CsCl-type CsI (Pm-3m), neutral I interstitial, 32-atom cell by DFT (PBE) -> maximum host-atom displacement Δr_max 0.974 angstrom
WC-type tantalum nitride, (11-20) surface, 5.9 Å thin film by DFT (PBEsol) -> electron work function 4.4 eV; vs observed: TaN (phase not stated): work function 4.3 eV (film, approximate, gate metal)
GdNiSi (P4/nmm), (100) surface, 10.1 Å thin film by DFT (PBEsol) -> surface formation energy 1.5 J/m²
LiBeIrCu (F-43m) by LDA (VWN) -> computed band gap 0.0 eV
LaSc2RuO6 (R3), Al substituting for Ru, 1 in 4 by DFT (PBEsol) -> energy of substitution -6.0 eV
hafnium diselenide (HfSe2), 2D form by DFT-LDA -> ionization energy 5.8 eV
NiAs-type PtPb, (10-10) surface, 14.9 Å thin film by DFT (PBEsol) -> mean nearest-neighbour (NN) spacing 2.759 angstrom, distance between the top and bottom atomic planes of the slab 13.41 angstrom, separation of the closest pair of atoms 2.704 angstrom
Au3CuSn4 (P-3m1), substitutional In impurity at the Sn site (next to 3 Au and 3 Cu), substitution level 1/16 by DFT (r2SCAN) -> energy of substitution -0.3 eV
ordered Ti0.5Zr0.5O2 (I-4m2) by vdW-DF-cx -> cell volume per atom 13 Å³/atom
gadolinium chloride (GdCl3) (P63/m), (0001) surface, 6.1 Å thin film by DFT (PBEsol) -> ionization energy 7.0 eV
Cu2AlSn (P-6m2), neutral missing Al atom, 32-atom supercell, referenced to the pure elements by DFT (PBEsol) (remark: doubtful) -> energy of formation 2.0 eV
O3I (P-1), sheet, 1 layer by PBE0@PBE -> EA 5.5 eV
ZrTi2N3 (I4/mmm), neutral missing Ti atom, 30-atom supercell by DFT (r2SCAN) -> electronic DOS in a window of about ±0.4 eV centered on the Fermi energy 0.274 states/eV per atom
TiMoTe4 (P-6m2), substitutional Bi impurity at the Te site (next to 3 Mo), substitution level 1/16 by DFT-LDA (remark: doubtful: it includes the strain energy of another functional's geometry) -> energy of substitution 1.3 eV
GeSi3 (Pmn21), (100) surface, 5.8 Å film, hydrogen-capped by DFT (PBEsol) -> ionization energy 4.7 eV
glaserite-type K1.5Na0.5SeO4 by r²SCAN+rVV10 (remark: doubtful) -> directional harmonic mean hole mass ⟨1/m_h*⟩⁻¹ 4.497 m_0
ordered ZnSe0.5Te0.5 (P3m1), (11-20) surface, 8.3 Å thin film by DFT-LDA -> surface formation energy 0.4 J/m²
GeCrTe3, substitutional Al impurity at the Cr site in a sheet, dopant: Al, 25% by DFT (PBE) -> net μ_spin per cell 9 μB, largest atomic spin magnetic moment 3.297 μB
GaB2N2As (Cm), neutral missing N atom (4-fold site), 36-atom supercell by DFT (PBE) (remark: doubtful) -> net μ_spin per cell 1 μB
Hf2TaNb2N5 (Imm2) by DFT-LDA (remark: doubtful: it includes the strain energy of another functional's geometry) -> formation enthalpy -1.9 eV atom⁻¹
In2GaAlO6 (P-6m2), Cd substituting for In, 1 in 6 by PET-OMat-S (machine-learned potential) -> energy of substitution 2.5 eV
zinc silicon nitride (ZnSiN2) (R3m), (11-20) surface, 4.6 Å thin film by DFT (PBE) -> computed band gap 1.0 eV
TaWS2Se2 (P3m1), neutral Se vacancy (next to 3 Ta), 24-atom cell by r²SCAN+rVV10 -> mean outward relaxation of the nearest neighbours around the defect 0.167 angstrom, maximum host-atom displacement Δr_max 0.396 angstrom
Mn2NiAu (P4/mmm), (110) surface, 8.3 Å thin film by DFT (PBEsol) (remark: doubtful) -> degree of spin polarisation around E_F -40.10 %
AlCu (R-3m), neutral Al-on-Cu antisite, 32-atom cell by PBE+D3(BJ) -> electronic DOS in a window of about ±0.4 eV centered on the Fermi energy 0.319 states/eV per atom
VMoNi4 (C2/m), (110) surface, 7.4 Å thin film by DFT (PBE) -> mean nearest-neighbour (NN) spacing 2.454 angstrom, distance between the top and bottom atomic planes of the slab 6.254 angstrom, separation of the closest pair of atoms 2.414 angstrom
ordered LiCl0.5Br0.5 (P4/mmm), neutral antisite Cl on the Br sublattice, 32-atom supercell, referenced to the pure elements by DFT (PBE) -> energy of formation -0.5 eV
Ga3Te2Se (C2/m), 2D form, 1-layer slab by DFT-LDA -> EA 3.8 eV
CsO (Immm), (010) surface, 9.5 Å film by DFT (r2SCAN) -> mean nearest-neighbour (NN) spacing 2.205 angstrom, distance between the top and bottom atomic planes of the slab 7.736 angstrom, separation of the closest pair of atoms 1.509 angstrom
TiNb2TaSi4 (Pmm2), neutral antisite Ti on the Nb sublattice (next to 6 Si and 4 Ti), 32-atom supercell, referenced to the pure elements by MACE-MPA-0 (machine-learned potential) (remark: doubtful: it relaxed to a cell whose proportions differ from the given one's by over 8%) -> energy of formation -0.3 eV
IGZO (InGaZnO4) (R3m) by DFT (PBE) -> unit-cell parameter a 3.361 angstrom, c 26.15 angstrom, D_calc 6.114 g/cm3, mean nearest-neighbour (NN) spacing 2.012 angstrom, average distance d_avg from Ga to the 5 nearest atoms 1.961 angstrom; vs observed: InGaZnO4 (R-3m): density 6.1 g/cm³ (single crystal, epitaxial film, X-ray reflectivity)
Pt3SSe5 (R3), 2D form, 1-layer slab by PBE+D3(BJ) -> energy of cleavage 0.6 J/m²